Simulation summary

## CaCdO<sub>3</sub>Sn (P4mm)
rev-vdW-DF2 results
average volume per atom: 16.3 Å^3/atom

## Al3GaP4 (P-43m)
PET-OMat-S (machine-learned potential) results
average volume per atom: 20.9 Å^3/atom

## TaW3 (R-3m)
PET-OMAD-S (machine-learned potential) results
average volume per atom: 16.6 Å^3/atom

## ordered MoS<sub>1.25</sub>Se<sub>0.75</sub> (Pm), Pm chemical order, 25% hetero-pairs
SevenNet-l3i5+D3(BJ) (machine-learned potential) results
average volume per atom: 18.4 Å^3/atom